Calculations on a missing lanthanum atom in orthorhombic SrLaInO₄ (space group Pca2₁, No. 29) with r2SCAN with HSE06 band edges yield a ZPL energy for electron capture by the -2 charge state of 3.00 eV, a Franck-Condon shift d_FC for capture of an electron by a center of charge -2 of 1.19 eV, a ⟨ħω⟩ (e⁻ capture, initial q = -2) of 47 meV, a lower-bound estimate of the Huang–Rhys parameter S for electron trapping in charge state -2 of 25.4, a classical energy barrier to non-radiative electron capture by the defect in charge state -2 of 0.69 eV and a luminescence peak if a centre of charge -2 captures an electron radiatively of 1.81 eV.